Calculations on an In atom (bonded to 5 O at 2.06 to 2.61 Å) in amorphous indium gallium zinc oxide with an atomic ratio of In:Ga:Zn = 4:2:3 (non-defective cell, melt-quench realization 2) with LAK on r2SCAN geometries (remark: such values missed their lab check, which had only other elements; a learned potential made the glass; the sign means little, as η is near 1) yield a quadrupole coupling C_Q of ¹¹⁵In of -137 MHz.

Calculations on an In atom (bonded to 5 O; to 6 O without the defect; 2.51 Å from the defect) at an O vacancy (charge +2; the missing O was bonded to 3 In and 1 Zn; nearest metals In at 2.2 Å, In at 2.4 Å, Zn at 2.5 Å, In at 2.5 Å and Zn at 3.1 Å) in amorphous-phase InGaZnO4 with HSE06 on r2SCAN geometries (remark: such values missed their lab check, which had only other elements; a learned potential made the glass) yield a quadrupole coupling C_Q of ¹¹⁵In of 277 MHz.

With r2SCAN, we obtain for an In atom (neighbours O at 2.08, 2.08, 2.10, 2.12 and 2.19 Å; nearest metal Ga at 3.01 Å; 2.25 Å from the defect) at an O vacancy (charge +2; the missing O was bonded to 3 In and 1 Zn; nearest metals In at 2.3 Å, In at 2.4 Å, In at 2.4 Å, Zn at 2.7 Å and Ga at 3.6 Å) in amorphous In-Ga-Zn oxide (In:Ga:Zn = 4:1:1) (remark: such values missed their lab check, which had only other elements; a learned potential made the glass; includes a lasting rearrangement of the glass) a quadrupole coupling C_Q of ¹¹⁵In of 228 MHz and a field-gradient asymmetry η of 0.53.

Calculations on an In atom (bonded to 6 O; 3.74 Å from the defect) at an O vacancy (charge +2; the missing O was bonded to 1 In, 1 Ga and 2 Zn; nearest metals Zn at 2.4 Å, Zn at 2.4 Å, Ga at 2.6 Å, Zn at 3.3 Å and Ga at 3.4 Å) in amorphous In-Ga-Zn oxide (In:Ga:Zn = 1:1:2) with HSE06 on r2SCAN geometries (remark: such values missed their lab check, which had only other elements; a learned potential made the glass; includes a lasting rearrangement of the glass) yield a quadrupole coupling C_Q of ¹¹⁵In of 255 MHz.